Simulation summary

r2SCAN meta-GGA predicts that a dilute Pt solute in fluorite-type CoSi2 (Fm-3m) (remark: it replaces Co; with a chemical potential of -1.2 eV for the replaced atom) has an enthalpy of dissolution of the solute from its elemental form of -1.43 eV.
r2SCAN+rVV10 predicts that trigonal VOSe (P3m1) has an atomic volume of 15.6 Å³/atom.
HSE06 hybrid DFT gives the (101) surface of Ba2MgGe2O7 (P-421m) (ending in O (out of GeO) over Ba, 2 O, Ge (out of GeO) and MgO, from the bulk band edges) a CBM depth below vacuum of 1.37 eV.
r2SCAN meta-GGA gives the (121) surface of MnAu4 (I4/m) (ending in MnAu4 over MnAu4) a surface energy per unit area of 1.02 J/m^2.